DFT results

TiBr₂ adsorbed on the Si-terminated C54 TiSi₂(111) surface by optB88-vdW//rev-vdW-DF2 (remark: the same calculation in rev-vdW-DF2 missed its lab check) => E_f [reference phases: Ti(s), HBr(g), H₂(g)] -3.91 eV
TiBr on Al-terminated gamma-TiAl(110) by RPBE//rev-vdW-DF2 (remark: the same calculation in rev-vdW-DF2 missed its lab check) => E_f [reference phases: Ti(s), HBr(g), H₂(g)] -1.58 eV
amorphous indium zinc oxide (1:5 In:Zn) with one O replaced by Cl, O site, host d(O–Zn) = 1.96, 1.98, 2.00 Å and d(O–In) = 2.23 Å, E_F = E_CBM, μ = ½E(Cl₂) and ½E(O₂) by hybrid DFT (HSE06) (remark: a learned potential made the glass; not checked against measurements; one site in one model) => defect formation energy E^f[X^q] for q = +1 1.46 eV
CH₃CH₂CHC adsorbed on the (111) facet of CoSi₂ with Si as the terminating layer by RPBE//rev-vdW-DF2 (remark: the same calculation in rev-vdW-DF2 missed its lab check) => reaction energy of formation from gaseous CH₄ and gaseous H₂ 4.79 eV
atomic aluminum adsorbed on molybdenum (321) with aluminum preadsorbed at 5.4 atoms/nm², cell cross-section 1.11 nm^2 by r2SCAN+rVV10//rev-vdW-DF2 (remark: the same calculation in rev-vdW-DF2 missed its lab check on clean surfaces) => formation energy relative to the Al bulk phase -0.63 eV, E_ads − E_ads(clean surface), positive if weaker 0.68 eV
CH₃CH on tetragonal WSi₂(112) with Si termination by rev-vdW-DF2 (remark: this method missed its lab check; the surface itself rearranges) => reaction energy of formation from gaseous CH₄ and gaseous H₂ 1.11 eV
substitutional N at the O site in a-InGaZnO with In:Ga:Zn = 3:1:2, n-type limit (E_F at the CBM), ½N₂ and ½O₂ reservoirs, O site with pre-defect bonds to In of 2.08, 2.16, 2.20 and 2.28 Å by HISS (remark: a learned potential made the glass; not checked against measurements, and a related check on crystals missed; one site in one model) => defect formation energy E^f[X^q] for q = +1 6.83 eV, defect formation energy E^f[X^q] for q = -1 3.64 eV
CCHCHCCHC(C)O_ads on rhodium (211) by r2SCAN+rVV10//rev-vdW-DF2 (remark: the same calculation in rev-vdW-DF2 missed its lab check; the slab's lower magnetic state isn't used) => reaction energy to form it from the gases CH₄, H₂O and H₂ 8.07 eV